{"formula": "single Si atom adsorbed on a suspended 2H-MoS2 monolayer", "xc": "r2SCAN+rVV10", "remark": "not checked against measurements", "binding energy of the free neutral atom to the sheet (positive if bound) [eV]": 1.52}